{"compound": "amorphous Si0.31As0.24Se0.45", "method": "r2SCAN+rVV10", "remark": "a learned potential made the glass", "isochoric specific heat capacity from harmonic phonons at 100 K [J/g·K]": 0.224, "isochoric specific heat capacity from harmonic phonons at 150 K [J/g·K]": 0.284, "isochoric specific heat capacity from harmonic phonons at 200 K [J/g·K]": 0.321, "isochoric specific heat capacity from harmonic phonons at 250 K [J/g·K]": 0.344, "isochoric specific heat capacity from harmonic phonons at 300 K [J/g·K]": 0.359, "isochoric specific heat capacity from harmonic phonons at 400 K [J/g·K]": 0.376}
{"compound": "amorphous Si-N-C-H (21 at.% N, 18 at.% C and 16 at.% H, balance Si, ρ = 2.093 g/cm³)", "method": "r2SCAN+rVV10", "remark": "a learned potential made the glass", "isochoric specific heat capacity from harmonic phonons at 100 K [J/g·K]": 0.202, "isochoric specific heat capacity from harmonic phonons at 150 K [J/g·K]": 0.370, "isochoric specific heat capacity from harmonic phonons at 200 K [J/g·K]": 0.526, "isochoric specific heat capacity from harmonic phonons at 250 K [J/g·K]": 0.663, "isochoric specific heat capacity from harmonic phonons at 300 K [J/g·K]": 0.778, "isochoric specific heat capacity from harmonic phonons at 400 K [J/g·K]": 0.946}
{"compound": "amorphous Co0.77Ti0.1B0.13", "method": "DFT-r2SCAN", "remark": "a learned potential made the glass", "isochoric specific heat capacity from harmonic phonons at 500 K [J/g·K]": 0.461, "isochoric specific heat capacity from harmonic phonons at 600 K [J/g·K]": 0.468}
{"compound": "amorphous Si-N-H (25 at.% N and 21 at.% H, balance Si, ρ = 2.555 g/cm³)", "method": "r2SCAN+rVV10", "remark": "a learned potential made the glass", "isochoric specific heat capacity from harmonic phonons at 100 K [J/g·K]": 0.243, "isochoric specific heat capacity from harmonic phonons at 150 K [J/g·K]": 0.410, "isochoric specific heat capacity from harmonic phonons at 200 K [J/g·K]": 0.556, "isochoric specific heat capacity from harmonic phonons at 250 K [J/g·K]": 0.677, "isochoric specific heat capacity from harmonic phonons at 300 K [J/g·K]": 0.775, "isochoric specific heat capacity from harmonic phonons at 400 K [J/g·K]": 0.918}
{"compound": "amorphous Si66Al14Ti12B8 oxide", "method": "r2SCAN+rVV10", "remark": "a learned potential made the glass", "isochoric specific heat capacity from harmonic phonons at 500 K [J/g·K]": 0.963, "isochoric specific heat capacity from harmonic phonons at 600 K [J/g·K]": 1.03}
{"compound": "amorphous Fe0.58Ta0.16B0.26", "method": "DFT-r2SCAN", "remark": "a learned potential made the glass", "isochoric specific heat capacity from harmonic phonons at 100 K [J/g·K]": 0.172, "isochoric specific heat capacity from harmonic phonons at 150 K [J/g·K]": 0.239, "isochoric specific heat capacity from harmonic phonons at 200 K [J/g·K]": 0.281, "isochoric specific heat capacity from harmonic phonons at 250 K [J/g·K]": 0.309, "isochoric specific heat capacity from harmonic phonons at 300 K [J/g·K]": 0.328, "isochoric specific heat capacity from harmonic phonons at 400 K [J/g·K]": 0.351}
{"compound": "amorphous Ge0.29Sb0.19Te0.23Se0.29", "method": "r2SCAN+rVV10", "remark": "a learned potential made the glass", "isochoric specific heat capacity from harmonic phonons at 100 K [J/g·K]": 0.197, "isochoric specific heat capacity from harmonic phonons at 150 K [J/g·K]": 0.226, "isochoric specific heat capacity from harmonic phonons at 200 K [J/g·K]": 0.239, "isochoric specific heat capacity from harmonic phonons at 250 K [J/g·K]": 0.245, "isochoric specific heat capacity from harmonic phonons at 300 K [J/g·K]": 0.249, "isochoric specific heat capacity from harmonic phonons at 400 K [J/g·K]": 0.253}
{"compound": "amorphous La0.62Hf0.38O1.69", "method": "r2SCAN+rVV10", "remark": "a learned potential made the glass", "isochoric specific heat capacity from harmonic phonons at 100 K [J/g·K]": 0.148, "isochoric specific heat capacity from harmonic phonons at 150 K [J/g·K]": 0.210, "isochoric specific heat capacity from harmonic phonons at 200 K [J/g·K]": 0.253, "isochoric specific heat capacity from harmonic phonons at 250 K [J/g·K]": 0.283, "isochoric specific heat capacity from harmonic phonons at 300 K [J/g·K]": 0.304, "isochoric specific heat capacity from harmonic phonons at 400 K [J/g·K]": 0.329}